| Compound | Space group | System | Theory | Result |
|---|---|---|---|---|
| ordered ScSBr0.5I0.5 | Pmm2 | 2D sheet, 1 layer | HSE06+D3 | calculated bandgap 2.92 eV |
| Nb3Ir | Pm-3n | Ga substituting for Ir, 12.5% Ga | DFT-r2SCAN | a-axis length 5.149 Å; mean dopant-site bond length (CN = 12) 2.876 Å; change in average atomic volume 0.014 % |
| YCu4P2 | P42/mnm | neutral P-on-Cu antisite, 28-atom cell, from the pure elements | PET-OMAD-S (machine-learned potential) | energy of formation 1.44 eV |
| Ba5Au2Bi | Fmmm | La substituting for Ba (14-fold site), 1 in 20 | AM05 | calculated electronic gap between occupied and empty levels 0.000 eV |